Computed values

Q: What does N12 give for CaFH2Rb [P4/mmm, tetragonal]?
A: The calculated bandgap is 3.1 eV.

Q: What does r2SCAN+D3(BJ) give for Cd4Hg2Se2TeS3 [C2]?
A: The calculated bandgap is 0.6 eV.